Calculated properties

We ran r²SCAN on the (10-14) facet of Al<sub>4</sub>AuGe<sub>2</sub>Sc in R-3m (top layer Al, then Al and Ge) and found that its outward shift δz of outer Al atoms with respect to mid-slab is -0.22 Å.

We ran r²SCAN+rVV10 on the (100) facet of beta-I<sub>2</sub>Pt in P2<sub>1</sub>/c (top layer I, then Pt, I and I) and found that its outward shift δz of outer I atoms with respect to mid-slab is 0.64 Å.

When the (10-10) facet of CaZn<sub>5</sub> in P6/mmm (top layer a half-occupied layer of CaZn, then Zn) is calculated with r²SCAN, the outward shift δz of outer Zn atoms with respect to mid-slab is -0.14 Å and the outward shift δz of outer Ca atoms with respect to mid-slab is -0.18 Å.

When the (101) facet of AlPd<sub>5</sub>Si in P4/mmm (top layer a half-occupied layer of Pd, then Pd and Pd) is calculated with r²SCAN, the outward shift δz of outer Pd atoms with respect to mid-slab is -0.18 Å.